Simulation summary

## InGaZnO4 (amorphous, low density, 5.24 g/cm³), O atom (bonded to 1 Ga and 2 Zn; 3.73 Å from the defect) at interstitial H (charge +1; as a hydroxyl; nearest metals Ga at 2.4 Å, Zn at 2.4 Å, In at 3.1 Å, Ga at 3.3 Å and Ga at 3.3 Å)
HSE06 on r2SCAN geometries results
remark: such values missed their lab check; a learned potential made the glass
C_Q(¹⁷O): 4.01 MHz